Simulation summary

At the HSE06-D3(BJ)//r²SCAN+rVV10 with a ωB97M-V cluster correction level, the reaction O-H* + AlH3(NEtMe2) → O-AlH2(NEtMe2)* + H2 (first ligand exchange) on α-cristobalite SiO2(101) slab with 4.9 single Si–OH groups per square nanometer of surface (simulation box cross-sectional area: 1.63 nm2) (remark: not checked against measurements) shows an E_ads before reaction (negative = bound) of -0.91 eV, a reaction energy from separated reactants to separated products of -2.22 eV, a reaction energy ΔE from non-interacting reactants to adsorbed products, desorption not included of -2.31 eV and a gaseous product desorption energy of 0.09 eV.